DFT results

compound  symmetry  case  method  IP [eV]  experiment
spinel In2MnO4  -  (100) facet  r²SCAN+U  5.02  -
monoclinic AgCa2I5  C2/m, #12  (001) facet  r2SCAN  6.76  -
Tl2W3Te7I6  P31m  (10-10) surface  r²SCAN+rVV10  5.25  -
tetragonal La2PbTe4  I-42d, #122  (100) facet  r²SCAN+rVV10  4.87  -
4H-ZnS  P6_3mc, #186  (11-20) facet  r2SCAN  6.39  ZnS (phase not stated): ionisation energy = 7.5 eV (photothreshold)
orthorhombic InHgAgS3  C222_1, #20  (100) facet  r²SCAN+rVV10  5.84  -
orthorhombic ReCuO4  Cmcm, #63  (010) facet  r²SCAN+U  6.16  -
orthorhombic CdAgRbTe2  Cccm, #66  (010) facet  r²SCAN+rVV10  2.79  -
monoclinic AlBO3  P2_1/c, #14  (100) facet  r2SCAN  7.27  -
cubic Sn2AuNaCl6  Pa-3, #205  (100) facet  r2SCAN  7.82  -
tetragonal ZnSi5As2  P-4m2, #115  (001) facet  r2SCAN  4.38  -
RuTeSe  P213  (100) surface  r²SCAN+rVV10  5.13  -